Computed values

crystal	symmetry	theory	remark	formation energy per atom [eV/atom]
La$_{2}$O$_{9}$Sc$_{3}$Y	P3m1	DFT (PBEsol)	-	-3.45
InLuO$_{7}$Si$_{2}$	C2	LAK	doubtful: it includes the strain energy of another functional's geometry	-3.08